Calculated properties

With r²SCAN, we obtain for SrAu<sub>5</sub> (space group R32) an imaginary part of the dielectric constant due to interband transitions at 3 eV of 6.8 and an imaginary part of the dielectric constant due to interband transitions at 5 eV of 5.6.
Calculations on Cs2ZnZrS4 (space group Fddd) with HSE yield a calculated smallest valence-to-conduction band separation at the same k-point of 4.07 eV and a calculated E<sub>g</sub>^SOC of 4.07 eV.